Simulation summary

DFT-PBE gives the (100) surface of TiCoSi (Pnma) (12.2 Å film) a mean distance to the closest neighbouring atom of 2.351 Å, a z_max − z_min of the slab's atomic positions of 12.06 Å and a minimum atomic pair distance r_min of 2.188 Å.
HSE06@PBE gives ordered Ga0.5Al0.5P(11-20) surface (No. 156) (7.7 Å thick film) an electron affinity χ of 3.65 eV.
MEAM (force field) gives PdCu5 (No. 12) an atomic volume of 12.1 A^3/atom.
WC gives BeGeAs2(11-20) surface (No. 160) (7.6 Å thick film) an electron affinity χ of 4.72 eV.
DFT (LDA) predicts that a (0001)-oriented surface of lonsdaleite (carbon) (No. 194) (H-passivated thin film, t = 6.2 Å) has an electron affinity χ of 1.11 eV.
SevenNet-0 (machine-learned potential) gives HfW3O8 (No. 1) (remark: doubtful: it relaxed to a cell whose proportions differ from the given one's by over 8%) a Voigt–Reuss–Hill shear modulus of 46.43 GPa, a Young's modulus (Voigt–Reuss–Hill average) of 127.7 GPa, a maximum phonon frequency at Γ (simulation cell) of 577.6 cm-1, a Poisson's ratio (Voigt–Reuss–Hill average) of 0.375, a polycrystalline longitudinal elastic wave velocity v_l of 4.801 km s⁻¹ and an isotropic aggregate V_S of 2.148 km s⁻¹.
revPBE gives ordered CdSe0.8Te0.2(100) surface (No. 119) (6.7 Å thick film) (remark: doubtful: it includes the strain energy of another functional's geometry) a surface formation energy of 0.20 J/m².
HSEsol predicts that NaLiH4N2(010) surface (No. 43) (10.5 Å thick film) has an ionisation energy of 4.97 eV.
DFT (r2SCAN) gives Se at the Sb position in CuAu-ordered GaAs0.5Sb0.5 (No. 115) (1 out of 8) a unit-cell edge length a of 4.170 Å, a cell parameter along the c axis of 5.911 Å, an average bond length at the dopant site (4 nearest neighbors) of 2.586 Å and a relative change in volume per atom of -0.085 %.
TPSS gives a neutral N vacancy defect (next to 3 Si) in ZrSi5N8 (No. 82) (relative to the pure elements, supercell of 28 atoms) (remark: doubtful: it includes the strain energy of another functional's geometry) a defect formation enthalpy ΔH_f of 4.73 eV.
PBE+D3(BJ) gives WMo2S6 (No. 8) a formation energy of -1.00 eV/atom.
DFT-PBEsol predicts that NaAgO(110) surface (No. 139) (6.6 Å thick film) has a mean distance to the closest neighbouring atom of 2.126 Å, a z_max − z_min of the slab's atomic positions of 4.471 Å and a minimum atomic pair distance r_min of 2.032 Å.